DFT results

At the PBEsol on HSE06 geometries level, Pt_Ga in wurtzite gallium mononitride (charge +2, spin 1/2, about Cs symmetry, nucleus: Ga with 4 N at 1.92 to 1.97 Å, 3.29 Å from the atom with the most spin, mean of 2 alike) shows a ⁶⁹Ga nuclear quadrupole coupling eQV_zz/h of 18.1 MHz and a net unpaired spin inside the atomic Voronoi polyhedron of 0.012 electrons.